crystal; space group; case; method; remark; result
scheelite-type ZrSiO4; -; P substituting for Si; r²SCAN with HSE06 band edges; further charges may be stable; "E(0/+) - E_VBM 4.89 eV; donor ionization energy (0/+) 1.08 eV"
Ca6Te5Se; C2/m; (010) surface, ending in Ca2Te2 over Ca2TeSe, from the bulk band edges; r²SCAN+rVV10; -; CBM depth below vacuum 3.13 eV
orthorhombic Gd1 In2 Rh1; Cmcm; (100) surface plane, outermost layer Gd1 In2 Rh1, subsurface Gd1 In2 Rh1; DFT (r2SCAN); -; workfunction 4.03 eV
monoclinic Ga2O3; -; N substituting for O adjacent to Ge substituting for Ga; DFT (r2SCAN); the host may rearrange around Ge_Ga–N_O(+3); E(2+/3+) - E_VBM -0.17 eV
cubic As7 In8 P1; F-43m; P interstitial; r²SCAN+rVV10 with HSE06 band edges; -; "E(0/+) - E_VBM 0.32 eV; donor ionization energy (0/+) 0.22 eV"
orthorhombic Cu2 Rb1 S4 V1; Ama2; self-trapped hole (STH); DFT (r2SCAN); no self-trapped carrier was found; self-trapping energy EST 0.00 eV
hexagonal As2 Ba3 P4 Sr3; P-62m; (11-20) surface plane, outermost layer a half layer of Sr, subsurface 2 Ba, from the bulk band edges; r²SCAN+rVV10; -; ionization potential 2.72 eV
monoclinic Mo5 Ta1; C2/m; (001) surface plane, outermost layer Mo, subsurface Ta; DFT (r2SCAN); -; workfunction 3.92 eV
trigonal Ba1 O6 Pd1 W1; P312; (0001) surface plane, outermost layer a half layer of Ba, subsurface 3 O; DFT (r2SCAN); -; out-of-plane displacement of outer barium atoms (positive away from the slab centre) -0.48 Å
tetragonal As2 Cu1 Ga3 Te2; P-4m2; N substituting for Te; hybrid DFT (HSE06); -; "acceptor ionization energy (-/0) 0.04 eV; E_CBM - E(-/0) 0.90 eV"
orthorhombic Be1 Ge1 N2; Pna21; Ge interstitial, in equilibrium with the host's decomposition products; r²SCAN with HSE06 band edges; further charges may be stable; "formation energy in the -2 charge state with the Fermi level at the valence band maximum 19.33 eV; formation energy in the -3 charge state with the Fermi level at the valence band maximum 23.75 eV"
AlNbO4; P2/c; (010) surface, ending in 2 O over Al; DFT (r2SCAN); -; "ESS − EV (filled surface states) 0.14 eV; tensile surface stress τ averaged over in-plane directions 2.3 N/m"